K2Na2HfTe4 in C222 by GW (G₀W₀@r²SCAN) → calculated Eg^dir 3.606 eV
BaPb2F6 in Immm by DFT (LDA) → calculated Eg^dir 4.706 eV